Simulation summary

We ran r2SCAN + spin-orbit coupling on holes in CaSn(AsO4)2 in C2/m and found that its 300 K Seebeck coefficient when doped to 1e+18 carriers per cubic centimeter is 696 uV/K, its 300 K Seebeck coefficient when doped to 1e+19 carriers per cubic centimeter is 498 uV/K, its 300 K Seebeck coefficient when doped to 1e+20 carriers per cubic centimeter is 302 uV/K and its 300 K Seebeck coefficient when doped to 1e+21 carriers per cubic centimeter is 118 uV/K.

When electrons in BaSb2Xe5F22 in Fmmm is calculated with r2SCAN + spin-orbit coupling, the 300 K Seebeck coefficient when doped to 1e+18 carriers per cubic centimeter is -535 uV/K, the 300 K Seebeck coefficient when doped to 1e+19 carriers per cubic centimeter is -339 uV/K, the 300 K Seebeck coefficient when doped to 1e+20 carriers per cubic centimeter is -158 uV/K and the 300 K Seebeck coefficient when doped to 1e+21 carriers per cubic centimeter is -26 uV/K.

We ran HSE06 + spin-orbit coupling on electrons in Ni2In-type CaH2 in P63/mmc and found that its 300 K Seebeck coefficient when doped to 1e+18 carriers per cubic centimeter is -518 uV/K, its 300 K Seebeck coefficient when doped to 1e+19 carriers per cubic centimeter is -322 uV/K, its 300 K Seebeck coefficient when doped to 1e+20 carriers per cubic centimeter is -144 uV/K and its 300 K Seebeck coefficient when doped to 1e+21 carriers per cubic centimeter is -38 uV/K.

When holes in CaPO3F·2H2O in P-1 is calculated with r2SCAN + spin-orbit coupling (remark: The holes are so heavy that they may hop rather than move in bands, which the calculation assumes), the 300 K Seebeck coefficient when doped to 1e+18 carriers per cubic centimeter is 758 uV/K, the 300 K Seebeck coefficient when doped to 1e+19 carriers per cubic centimeter is 559 uV/K, the 300 K Seebeck coefficient when doped to 1e+20 carriers per cubic centimeter is 361 uV/K and the 300 K Seebeck coefficient when doped to 1e+21 carriers per cubic centimeter is 159 uV/K.

When electrons in K2CdCr2O8·2H2O in P-1 is calculated with r2SCAN + spin-orbit coupling, the 300 K Seebeck coefficient when doped to 1e+18 carriers per cubic centimeter is -710 uV/K, the 300 K Seebeck coefficient when doped to 1e+19 carriers per cubic centimeter is -511 uV/K, the 300 K Seebeck coefficient when doped to 1e+20 carriers per cubic centimeter is -314 uV/K and the 300 K Seebeck coefficient when doped to 1e+21 carriers per cubic centimeter is -124 uV/K.

We ran r2SCAN + spin-orbit coupling on electrons in BiScTe3 in R3m (remark: The undoped crystal's own electrons and holes change the coefficient by 10 μV/K or more up to 10¹⁹ per cm³ at 300 K, up to 10¹⁹ at 600 K and up to 10²⁰ at 900 K, and the second set's often at heavier doping and lower temperature too. Those values, of which some even have their sign reversed, hang on the gap, and on giving electrons and holes the same relaxation time. r2SCAN usually makes a gap too narrow. HSE06 gives these bands a gap of 0.03 eV) and found that its 300 K Seebeck coefficient when doped to 1e+18 carriers per cubic centimeter is -30 uV/K, its 300 K Seebeck coefficient when doped to 1e+19 carriers per cubic centimeter is -115 uV/K and its 300 K Seebeck coefficient when doped to 1e+20 carriers per cubic centimeter is -68 uV/K.

We ran r2SCAN + spin-orbit coupling on electrons in stephanite (Ag5SbS4) (remark: The undoped crystal's own electrons and holes change the coefficient by 10 μV/K or more up to 10¹⁸ per cm³ at 900 K, and the second set's often at heavier doping and lower temperature too. Those values hang on the gap, and on giving electrons and holes the same relaxation time. r2SCAN usually makes a gap too narrow. HSE06 gives these bands a gap of 1.54 eV) and found that its 300 K Seebeck coefficient when doped to 1e+18 carriers per cubic centimeter is -327 uV/K, its 300 K Seebeck coefficient when doped to 1e+19 carriers per cubic centimeter is -151 uV/K and its 300 K Seebeck coefficient when doped to 1e+20 carriers per cubic centimeter is -68 uV/K.

When electrons in Sr6SnO8 in Fm-3m is calculated with r2SCAN + spin-orbit coupling, the 300 K Seebeck coefficient when doped to 1e+18 carriers per cubic centimeter is -376 uV/K, the 300 K Seebeck coefficient when doped to 1e+19 carriers per cubic centimeter is -188 uV/K and the 300 K Seebeck coefficient when doped to 1e+20 carriers per cubic centimeter is -56 uV/K.

We ran HSE06 + spin-orbit coupling on electrons in SrCuNb2O6F in I-4m2 and found that its 300 K Seebeck coefficient when doped to 1e+18 carriers per cubic centimeter is -537 uV/K, its 300 K Seebeck coefficient when doped to 1e+19 carriers per cubic centimeter is -340 uV/K, its 300 K Seebeck coefficient when doped to 1e+20 carriers per cubic centimeter is -151 uV/K and its 300 K Seebeck coefficient when doped to 1e+21 carriers per cubic centimeter is -23 uV/K.

When electrons in Sr3ScRhO6 in R-3c is calculated with r2SCAN + spin-orbit coupling (remark: The electrons are so heavy that they may hop rather than move in bands, which the calculation assumes), the 300 K Seebeck coefficient when doped to 1e+18 carriers per cubic centimeter is -781 uV/K, the 300 K Seebeck coefficient when doped to 1e+19 carriers per cubic centimeter is -583 uV/K, the 300 K Seebeck coefficient when doped to 1e+20 carriers per cubic centimeter is -385 uV/K and the 300 K Seebeck coefficient when doped to 1e+21 carriers per cubic centimeter is -194 uV/K.

When electrons in Sc3OsC4 in C2/m is calculated with HSE06 + spin-orbit coupling, the 300 K Seebeck coefficient when doped to 1e+18 carriers per cubic centimeter is 12 uV/K, the 300 K Seebeck coefficient when doped to 1e+19 carriers per cubic centimeter is 12 uV/K, the 300 K Seebeck coefficient when doped to 1e+20 carriers per cubic centimeter is 12 uV/K and the 300 K Seebeck coefficient when doped to 1e+21 carriers per cubic centimeter is 13 uV/K.

We ran r2SCAN + spin-orbit coupling on holes in Mg2Al2Te2Se3 in P-3m1 and found that its 300 K Seebeck coefficient when doped to 1e+18 carriers per cubic centimeter is 478 uV/K, its 300 K Seebeck coefficient when doped to 1e+19 carriers per cubic centimeter is 283 uV/K, its 300 K Seebeck coefficient when doped to 1e+20 carriers per cubic centimeter is 125 uV/K and its 300 K Seebeck coefficient when doped to 1e+21 carriers per cubic centimeter is 67 uV/K.

When holes in Ru2TiSi in Fm-3m is calculated with HSE06 + spin-orbit coupling, the 300 K Seebeck coefficient when doped to 1e+18 carriers per cubic centimeter is 391 uV/K, the 300 K Seebeck coefficient when doped to 1e+19 carriers per cubic centimeter is 206 uV/K and the 300 K Seebeck coefficient when doped to 1e+20 carriers per cubic centimeter is 75 uV/K.

We ran hybrid DFT (HSE06) on holes in NdCuOTe in P4/nmm and found that its 300 K Seebeck coefficient when doped to 1e+18 carriers per cubic centimeter is 581 uV/K, its 300 K Seebeck coefficient when doped to 1e+19 carriers per cubic centimeter is 384 uV/K, its 300 K Seebeck coefficient when doped to 1e+20 carriers per cubic centimeter is 194 uV/K and its 300 K Seebeck coefficient when doped to 1e+21 carriers per cubic centimeter is 51 uV/K.

We ran HSE06 + spin-orbit coupling on electrons in α-cristobalite GeO2 in P41212 and found that its 300 K Seebeck coefficient when doped to 1e+18 carriers per cubic centimeter is -390 uV/K, its 300 K Seebeck coefficient when doped to 1e+19 carriers per cubic centimeter is -200 uV/K and its 300 K Seebeck coefficient when doped to 1e+20 carriers per cubic centimeter is -62 uV/K.

We ran HSE06 + spin-orbit coupling on electrons in Sr6CdSn(BO3)6 in R-3 and found that its 300 K Seebeck coefficient when doped to 1e+18 carriers per cubic centimeter is -420 uV/K, its 300 K Seebeck coefficient when doped to 1e+19 carriers per cubic centimeter is -228 uV/K and its 300 K Seebeck coefficient when doped to 1e+20 carriers per cubic centimeter is -77 uV/K.

When electrons in half-Heusler lithium zinc arsenide in F-43m is calculated with r2SCAN + spin-orbit coupling, the 300 K Seebeck coefficient when doped to 1e+18 carriers per cubic centimeter is -196 uV/K, the 300 K Seebeck coefficient when doped to 1e+19 carriers per cubic centimeter is -81 uV/K and the 300 K Seebeck coefficient when doped to 1e+20 carriers per cubic centimeter is -75 uV/K.

When electrons in ZnGa2S4 (zinc thiogallate) in P-42m is calculated with r2SCAN + spin-orbit coupling, the 300 K Seebeck coefficient when doped to 1e+18 carriers per cubic centimeter is -310 uV/K, the 300 K Seebeck coefficient when doped to 1e+19 carriers per cubic centimeter is -134 uV/K and the 300 K Seebeck coefficient when doped to 1e+20 carriers per cubic centimeter is -54 uV/K.

When holes in wurtzite-stannite Cu2MgSiSe4 is calculated with r2SCAN + spin-orbit coupling, the 300 K Seebeck coefficient when doped to 1e+18 carriers per cubic centimeter is 503 uV/K, the 300 K Seebeck coefficient when doped to 1e+19 carriers per cubic centimeter is 309 uV/K, the 300 K Seebeck coefficient when doped to 1e+20 carriers per cubic centimeter is 143 uV/K and the 300 K Seebeck coefficient when doped to 1e+21 carriers per cubic centimeter is 63 uV/K.

We ran r2SCAN + spin-orbit coupling on electrons in CaZn2P2 in P-3m1 (remark: The undoped crystal's own electrons and holes change the coefficient by 10 μV/K or more up to 10¹⁸ per cm³ at 900 K, and the second set's often at heavier doping and lower temperature too. Those values hang on the gap, and on giving electrons and holes the same relaxation time. r2SCAN usually makes a gap too narrow. HSE06 gives these bands a gap of 1.51 eV) and found that its 300 K Seebeck coefficient when doped to 1e+18 carriers per cubic centimeter is -521 uV/K, its 300 K Seebeck coefficient when doped to 1e+19 carriers per cubic centimeter is -324 uV/K, its 300 K Seebeck coefficient when doped to 1e+20 carriers per cubic centimeter is -145 uV/K and its 300 K Seebeck coefficient when doped to 1e+21 carriers per cubic centimeter is -42 uV/K.

When holes in Sr6TiO8 in Fm-3m is calculated with r2SCAN + spin-orbit coupling, the 300 K Seebeck coefficient when doped to 1e+18 carriers per cubic centimeter is 733 uV/K, the 300 K Seebeck coefficient when doped to 1e+19 carriers per cubic centimeter is 534 uV/K, the 300 K Seebeck coefficient when doped to 1e+20 carriers per cubic centimeter is 337 uV/K and the 300 K Seebeck coefficient when doped to 1e+21 carriers per cubic centimeter is 146 uV/K.

When electrons in portlandite (calcium hydroxide) is calculated with r2SCAN + spin-orbit coupling, the 300 K Seebeck coefficient when doped to 1e+18 carriers per cubic centimeter is -404 uV/K, the 300 K Seebeck coefficient when doped to 1e+19 carriers per cubic centimeter is -213 uV/K and the 300 K Seebeck coefficient when doped to 1e+20 carriers per cubic centimeter is -69 uV/K.

We ran HSE06 + spin-orbit coupling on electrons in Cu2SO4 (copper(I) sulfate) in Fddd and found that its 300 K Seebeck coefficient when doped to 1e+18 carriers per cubic centimeter is -471 uV/K, its 300 K Seebeck coefficient when doped to 1e+19 carriers per cubic centimeter is -276 uV/K, its 300 K Seebeck coefficient when doped to 1e+20 carriers per cubic centimeter is -108 uV/K and its 300 K Seebeck coefficient when doped to 1e+21 carriers per cubic centimeter is -27 uV/K.

When holes in Ag2HgSiSe2S2 in Fmm2 is calculated with r2SCAN + spin-orbit coupling (remark: The undoped crystal's own electrons and holes change the coefficient by 10 μV/K or more up to 10¹⁸ per cm³ at 600 K and up to 10¹⁹ at 900 K, and the second set's often at heavier doping and lower temperature too. Those values, of which some even have their sign reversed, hang on the gap, and on giving electrons and holes the same relaxation time. r2SCAN usually makes a gap too narrow. HSE06 gives these bands a gap of 1.08 eV), the 300 K Seebeck coefficient when doped to 1e+18 carriers per cubic centimeter is 537 uV/K, the 300 K Seebeck coefficient when doped to 1e+19 carriers per cubic centimeter is 341 uV/K, the 300 K Seebeck coefficient when doped to 1e+20 carriers per cubic centimeter is 162 uV/K and the 300 K Seebeck coefficient when doped to 1e+21 carriers per cubic centimeter is 47 uV/K.

We ran r2SCAN + spin-orbit coupling on electrons in VSbO5 in C2/c and found that its 300 K Seebeck coefficient when doped to 1e+18 carriers per cubic centimeter is -532 uV/K, its 300 K Seebeck coefficient when doped to 1e+19 carriers per cubic centimeter is -336 uV/K, its 300 K Seebeck coefficient when doped to 1e+20 carriers per cubic centimeter is -153 uV/K and its 300 K Seebeck coefficient when doped to 1e+21 carriers per cubic centimeter is -41 uV/K.

When holes in reidite (ZrSiO4) in I41/a is calculated with r2SCAN + spin-orbit coupling, the 300 K Seebeck coefficient when doped to 1e+18 carriers per cubic centimeter is 708 uV/K, the 300 K Seebeck coefficient when doped to 1e+19 carriers per cubic centimeter is 510 uV/K, the 300 K Seebeck coefficient when doped to 1e+20 carriers per cubic centimeter is 314 uV/K and the 300 K Seebeck coefficient when doped to 1e+21 carriers per cubic centimeter is 137 uV/K.

We ran r2SCAN + spin-orbit coupling on holes in monoclinic silicon pyrophosphate in P21/c (remark: The holes are so heavy that they may hop rather than move in bands, which the calculation assumes) and found that its 300 K Seebeck coefficient when doped to 1e+18 carriers per cubic centimeter is 744 uV/K, its 300 K Seebeck coefficient when doped to 1e+19 carriers per cubic centimeter is 545 uV/K, its 300 K Seebeck coefficient when doped to 1e+20 carriers per cubic centimeter is 346 uV/K and its 300 K Seebeck coefficient when doped to 1e+21 carriers per cubic centimeter is 141 uV/K.

We ran r2SCAN + spin-orbit coupling on holes in Lu3TaO7 in P-1 and found that its 300 K Seebeck coefficient when doped to 1e+18 carriers per cubic centimeter is 653 uV/K, its 300 K Seebeck coefficient when doped to 1e+19 carriers per cubic centimeter is 455 uV/K, its 300 K Seebeck coefficient when doped to 1e+20 carriers per cubic centimeter is 265 uV/K and its 300 K Seebeck coefficient when doped to 1e+21 carriers per cubic centimeter is 110 uV/K.

When holes in BaTiOF4 in Pbcm is calculated with r2SCAN + spin-orbit coupling, the 300 K Seebeck coefficient when doped to 1e+18 carriers per cubic centimeter is 704 uV/K, the 300 K Seebeck coefficient when doped to 1e+19 carriers per cubic centimeter is 506 uV/K, the 300 K Seebeck coefficient when doped to 1e+20 carriers per cubic centimeter is 307 uV/K and the 300 K Seebeck coefficient when doped to 1e+21 carriers per cubic centimeter is 108 uV/K.

When electrons in Rb2TeSe4 in C2/m is calculated with r2SCAN + spin-orbit coupling (remark: The undoped crystal's own electrons and holes change the coefficient by 10 μV/K or more up to 10¹⁸ per cm³ at 900 K, and the second set's often at heavier doping and lower temperature too. Those values hang on the gap, and on giving electrons and holes the same relaxation time. r2SCAN usually makes a gap too narrow. HSE06 gives these bands a gap of 1.62 eV), the 300 K Seebeck coefficient when doped to 1e+18 carriers per cubic centimeter is -538 uV/K, the 300 K Seebeck coefficient when doped to 1e+19 carriers per cubic centimeter is -340 uV/K, the 300 K Seebeck coefficient when doped to 1e+20 carriers per cubic centimeter is -155 uV/K and the 300 K Seebeck coefficient when doped to 1e+21 carriers per cubic centimeter is -57 uV/K.

When electrons in ErAgSi in P-62m is calculated with hybrid DFT (HSE06), the 300 K Seebeck coefficient when doped to 1e+18 carriers per cubic centimeter is -18 uV/K, the 300 K Seebeck coefficient when doped to 1e+19 carriers per cubic centimeter is -18 uV/K, the 300 K Seebeck coefficient when doped to 1e+20 carriers per cubic centimeter is -19 uV/K and the 300 K Seebeck coefficient when doped to 1e+21 carriers per cubic centimeter is -13 uV/K.

When electrons in 3R-molybdenum sulfide selenide in R3m is calculated with HSE06 + spin-orbit coupling, the 300 K Seebeck coefficient when doped to 1e+18 carriers per cubic centimeter is -619 uV/K, the 300 K Seebeck coefficient when doped to 1e+19 carriers per cubic centimeter is -422 uV/K, the 300 K Seebeck coefficient when doped to 1e+20 carriers per cubic centimeter is -238 uV/K and the 300 K Seebeck coefficient when doped to 1e+21 carriers per cubic centimeter is -85 uV/K.